A Zr-for-Y substitution (Zr_Y) (8-fold site) in hexagonal Y5Ge3 (P6_3/mcm) (1 out of 20) was studied in GGA-PBEsol, where its average DOS within approximately ±0.4 eV of the Fermi level equals 0.692 states/eV per atom.
Within r²SCAN, the (0001) face of rhombohedral V4Mo (R-3m) (d_slab = 17.4 Å) is found to have an average DOS within approximately ±0.2 eV of the Fermi level of 1.472 states/eV per atom.
Nb2WMo (F-43m) was studied in WC, where its average DOS within approximately ±0.4 eV of the Fermi level equals 0.664 states/eV per atom.
A La-for-Y substitution (La_Y) in cubic YZrZn2 (Fm-3m) (1 out of 8) was studied in GGA-PBEsol, where its ΔE_sub equals 0.6 eV.